Simulation summary

| crystal | space group | system | functional | remark | result |
|---|---|---|---|---|---|
| half-Heusler ScPdBi | F4̄3m, no. 216 | at T = 600 K | r2SCAN meta-GGA | - | lattice thermal conductivity (k_L) 4.3 W/m·K; phonon thermal conductivity of the isotopically pure crystal 4.3 W/m·K; lattice thermal conductivity of a polycrystal with 100 nm grains 2.6 W/m·K; lattice thermal diffusivity α_L 2.3 mm²/s; isochoric heat capacity Cv 1.82 MJ/(m³ K); anharmonic phonon line width in % of frequency (heat-capacity-weighted average) 1.6 |
| ottemannite Sn2S3 | Pnma | at 300 K | r²SCAN+rVV10 | - | lattice thermal conductivity (k_L) 2.2 W/m·K; phonon thermal conductivity of the isotopically pure crystal 2.2 W/m·K; lattice thermal conductivity of a polycrystal with 100 nm grains 1.7 W/m·K; lattice thermal diffusivity α_L 1.3 mm²/s; isochoric heat capacity Cv 1.61 MJ/(m³ K); anharmonic phonon line width in % of frequency (heat-capacity-weighted average) 2.3 |
| sarcopside-type Ni₃(PO₄)₂ | - | at T = 600 K | r²SCAN+U | - | lattice thermal conductivity (k_L) 4.2 W/m·K; phonon thermal conductivity of the isotopically pure crystal 4.2 W/m·K; lattice thermal conductivity of a polycrystal with 100 nm grains 3.3 W/m·K; lattice thermal diffusivity α_L 1.2 mm²/s; isochoric heat capacity Cv 3.39 MJ/(m³ K); anharmonic phonon line width in % of frequency (heat-capacity-weighted average) 3.2 |
| monoclinic strontium bismuth oxide Sr₂Bi₂O₅ | P2₁/m, no. 11 | at T = 300 K | r2SCAN meta-GGA | - | a-axis phonon thermal conductivity κ_ph 2.2 W/m·K; κ_L along b 3.6 W/m·K; κ_L,c 3.7 W/m·K |
| orthorhombic barium lanthanum selenide BaLa₂Se₄ | Cmcm, no. 63 | at T = 300 K | r²SCAN+rVV10 | - | a-axis phonon thermal conductivity κ_ph 1.6 W/m·K; κ_L along b 1.3 W/m·K; κ_L,c 0.97 W/m·K |
| trigonal gallium aluminum oxide Ga₄Al₂O₉ | P3̄c1, no. 165 | at T = 600 K | r2SCAN meta-GGA | - | a-axis phonon thermal conductivity κ_ph 5.5 W/m·K; κ_L along b 5.5 W/m·K; κ_L,c 7.0 W/m·K |
| CrGeSe3 | R-3 | at 600 K | r²SCAN+rVV10 | - | lattice thermal conductivity (k_L) 6.5 W/m·K; phonon thermal conductivity of the isotopically pure crystal 6.6 W/m·K; lattice thermal conductivity of a polycrystal with 100 nm grains 3.8 W/m·K; lattice thermal diffusivity α_L 3.6 mm²/s; isochoric heat capacity Cv 1.81 MJ/(m³ K); anharmonic phonon line width in % of frequency (heat-capacity-weighted average) 1.8 |
| orthorhombic ordered Cd₀.₅Zn₀.₅S | Pmc2₁, no. 26 | at T = 300 K | r2SCAN meta-GGA | - | a-axis phonon thermal conductivity κ_ph 12 W/m·K; κ_L along b 10 W/m·K; κ_L,c 11 W/m·K |
| thiospinel CoRh₂S₄ | Fd3̄m, no. 227 | at T = 600 K | r2SCAN meta-GGA | - | lattice thermal conductivity (k_L) 13 W/m·K; phonon thermal conductivity of the isotopically pure crystal 13 W/m·K; lattice thermal conductivity of a polycrystal with 100 nm grains 6.8 W/m·K; lattice thermal diffusivity α_L 5.5 mm²/s; isochoric heat capacity Cv 2.37 MJ/(m³ K); anharmonic phonon line width in % of frequency (heat-capacity-weighted average) 1.3 |
| BaIn2Se4 | I422 | at 300 K | r²SCAN+rVV10 | - | lattice thermal conductivity (k_L) 1.9 W/m·K; phonon thermal conductivity of the isotopically pure crystal 1.9 W/m·K; lattice thermal conductivity of a polycrystal with 100 nm grains 1.4 W/m·K; lattice thermal diffusivity α_L 1.5 mm²/s; isochoric heat capacity Cv 1.29 MJ/(m³ K); anharmonic phonon line width in % of frequency (heat-capacity-weighted average) 2.1 |
| SrTaO2N | Cc | at 600 K | r2SCAN meta-GGA | - | a-axis phonon thermal conductivity κ_ph 2.9 W/m·K; κ_L along b 2.3 W/m·K; κ_L,c 3.1 W/m·K |
| beta-NiC₂O₄ | - | at T = 600 K | r²SCAN+U | - | a-axis phonon thermal conductivity κ_ph 6.1 W/m·K; κ_L along b 2.5 W/m·K; κ_L,c 3.3 W/m·K |
| tetragonal GeTe₂ | I4̄2d, no. 122 | at T = 600 K | r²SCAN+rVV10 | - | a-axis phonon thermal conductivity κ_ph 0.52 W/m·K; κ_L along b 0.52 W/m·K; κ_L,c 0.86 W/m·K |
| monoclinic silver copper scandium fluoride AgCuScF₆ | C2/c, no. 15 | at T = 300 K | r2SCAN meta-GGA | - | lattice thermal conductivity (k_L) 1.0 W/m·K; phonon thermal conductivity of the isotopically pure crystal 1.0 W/m·K; lattice thermal conductivity of a polycrystal with 100 nm grains 0.99 W/m·K; lattice thermal diffusivity α_L 0.42 mm²/s; isochoric heat capacity Cv 2.50 MJ/(m³ K); anharmonic phonon line width in % of frequency (heat-capacity-weighted average) 6.8 |
| wurtzite-stannite Cu₂MnSiS₄ | - | at T = 300 K | r2SCAN meta-GGA | - | lattice thermal conductivity (k_L) 4.5 W/m·K; phonon thermal conductivity of the isotopically pure crystal 4.6 W/m·K; lattice thermal conductivity of a polycrystal with 100 nm grains 2.1 W/m·K; lattice thermal diffusivity α_L 2.3 mm²/s; isochoric heat capacity Cv 1.98 MJ/(m³ K); anharmonic phonon line width in % of frequency (heat-capacity-weighted average) 2.6 |
| tetragonal ordered Sr₀.₅Ca₀.₅TiN₂ | P4mm, no. 99 | at T = 300 K | r2SCAN meta-GGA | - | lattice thermal conductivity (k_L) 4.8 W/m·K; phonon thermal conductivity of the isotopically pure crystal 4.8 W/m·K; lattice thermal conductivity of a polycrystal with 100 nm grains 4.1 W/m·K; lattice thermal diffusivity α_L 2.1 mm²/s; isochoric heat capacity Cv 2.27 MJ/(m³ K); anharmonic phonon line width in % of frequency (heat-capacity-weighted average) 3.4 |
| β-Ta | P4₂/mnm, no. 136 | at T = 600 K | r2SCAN meta-GGA | metallic, and in good metals electrons carry most of the heat; by r2SCAN, their part is 3.7 W/(m K) at 300 K; the lattice part leaves out scattering by electrons, so may be too high | a-axis phonon thermal conductivity κ_ph 3.4 W/m·K; κ_L along b 3.4 W/m·K; κ_L,c 6.0 W/m·K |
| aeschynite-type YCrWO₆ | - | at T = 300 K | r²SCAN+U | - | a-axis phonon thermal conductivity κ_ph 7.1 W/m·K; κ_L along b 8.3 W/m·K; κ_L,c 9.6 W/m·K |
| orthorhombic strontium tin selenide SrSnSe₃ | Pnma, no. 62 | at T = 300 K | r²SCAN+rVV10 | - | lattice thermal conductivity (k_L) 1.7 W/m·K; phonon thermal conductivity of the isotopically pure crystal 1.7 W/m·K; lattice thermal conductivity of a polycrystal with 100 nm grains 1.4 W/m·K; lattice thermal diffusivity α_L 1.1 mm²/s; isochoric heat capacity Cv 1.55 MJ/(m³ K); anharmonic phonon line width in % of frequency (heat-capacity-weighted average) 2.0 |
| orthorhombic Cu₃NbTe₂S₂ | Cmm2, no. 35 | at T = 300 K | r2SCAN meta-GGA | - | lattice thermal conductivity (k_L) 5.3 W/m·K; phonon thermal conductivity of the isotopically pure crystal 5.4 W/m·K; lattice thermal conductivity of a polycrystal with 100 nm grains 2.9 W/m·K; lattice thermal diffusivity α_L 3.2 mm²/s; isochoric heat capacity Cv 1.64 MJ/(m³ K); anharmonic phonon line width in % of frequency (heat-capacity-weighted average) 1.7 |
| rhombohedral zinc scandium oxide Zn₂Sc₂O₅ | R3m, no. 160 | at T = 600 K | r2SCAN meta-GGA | - | lattice thermal conductivity (k_L) 5.1 W/m·K; phonon thermal conductivity of the isotopically pure crystal 5.1 W/m·K; lattice thermal conductivity of a polycrystal with 100 nm grains 4.1 W/m·K; lattice thermal diffusivity α_L 1.6 mm²/s; isochoric heat capacity Cv 3.18 MJ/(m³ K); anharmonic phonon line width in % of frequency (heat-capacity-weighted average) 6.1 |
| triclinic copper niobium oxide CuNb₂O₆ | P1̄, no. 2 | at T = 600 K | r2SCAN meta-GGA | - | lattice thermal conductivity (k_L) 4.1 W/m·K; phonon thermal conductivity of the isotopically pure crystal 4.1 W/m·K; lattice thermal conductivity of a polycrystal with 100 nm grains 3.5 W/m·K; lattice thermal diffusivity α_L 1.4 mm²/s; isochoric heat capacity Cv 3.06 MJ/(m³ K); anharmonic phonon line width in % of frequency (heat-capacity-weighted average) 4.4 |
| rhombohedral cobalt gallium vanadium selenide CoGaV₃Se₈ | R3m, no. 160 | at T = 300 K | r2SCAN meta-GGA | - | lattice thermal conductivity (k_L) 5.5 W/m·K; phonon thermal conductivity of the isotopically pure crystal 5.6 W/m·K; lattice thermal conductivity of a polycrystal with 100 nm grains 2.8 W/m·K; lattice thermal diffusivity α_L 2.9 mm²/s; isochoric heat capacity Cv 1.88 MJ/(m³ K); anharmonic phonon line width in % of frequency (heat-capacity-weighted average) 1.1 |
| monoclinic Ag₂MgSiSe₃S | Cm, no. 8 | at T = 300 K | r2SCAN meta-GGA | - | lattice thermal conductivity (k_L) 0.70 W/m·K; phonon thermal conductivity of the isotopically pure crystal 0.71 W/m·K; lattice thermal conductivity of a polycrystal with 100 nm grains 0.59 W/m·K; lattice thermal diffusivity α_L 0.44 mm²/s; isochoric heat capacity Cv 1.57 MJ/(m³ K); anharmonic phonon line width in % of frequency (heat-capacity-weighted average) 7.0 |